First-principles data

intermetallic YMg5Sn6 [C2/m] / r²SCAN / formation energy from the elements -0.2 eV/atom
lanthanum scandium copper arsenide LaScCu2As4 [P4mm] / r²SCAN / formation energy from the elements -0.9 eV/atom
TlGaSiO4 [P31c] / r²SCAN / formation energy from the elements -2.2 eV/atom
Ta2WCr [P4/mmm] / r²SCAN / formation energy from the elements 0.0 eV/atom